## ZnGa2GeAs4 [I-42m]
r2SCAN+rVV10 results
V/N: 22.4 Å^3/atom

## LiCu2VO4 [I-42m]
r2SCAN+U results
V/N: 11.3 Å^3/atom

## CsZnInAs2 [I-4m2]
HSE06+D3 results
V/N: 26.6 Å^3/atom

## ScHfN2 [P63/mmc, hexagonal]
r²SCAN results
V/N: 11.5 Å^3/atom

## ilmenite ZnSnO3
HSE results
V/N: 11.4 Å^3/atom

## Ag3Au3Ge10P12 [R3m, rhombohedral]
r2SCAN+rVV10 results
V/N: 19.4 Å^3/atom

## CdSn2GeSe4 [R3m, rhombohedral]
r²SCAN results
V/N: 27.3 Å^3/atom

## SrCdO2 [R-3m, rhombohedral]
r²SCAN results
V/N: 14.8 Å^3/atom